First-principles data

Calculations on SrNi4O8 [R-3m] with r²SCAN+U (remark: not an altermagnet) yield a spin polarisation of a current along its best direction of 0.00 %, a largest altermagnetic splitting of 0.00 eV and a mean altermagnetic splitting of 0.000 eV.
Calculations on CdCu9O26Rb2V6 [Pm, No. 6] with r²SCAN+U (remark: not an altermagnet) yield a spin polarisation of a current along its best direction of 0.00 %, a largest altermagnetic splitting of 0.00 eV and a mean altermagnetic splitting of 0.000 eV.